AgPt (space group P4/mmm) was studied in SevenNet-l3i5 (machine-learned potential), where its ΔHf equals 0.03 eV/atom.
Within GGA-PBEsol, RuZr6C (space group P-1) is found to have a ΔHf of -0.31 eV/atom.
Within GGA-PBEsol, Ru2NiPtSi2 (space group P4/mmm) is found to have a ΔHf of -0.37 eV/atom.
Within PET-OMat-S (machine-learned potential), Heusler Ni2MgSb is found to have a ΔHf of -0.23 eV/atom.
Within vdW-DF-C09, CsK3S2 (space group P-4m2) is found to have a ΔHf of -1.30 eV/atom.
Within GGA-PBEsol, WNi4 (space group I4/m) is found to have a ΔHf of -0.13 eV/atom.
ordered Ga0.2Al0.8As (space group I-4m2) was studied in HSE, where its ΔHf equals -0.61 eV/atom.
Within BEEF-vdW, Co4Ir2MoTi (space group Cmmm) (remark: doubtful: it includes the strain energy of another functional's geometry) is found to have a ΔHf of -0.25 eV/atom.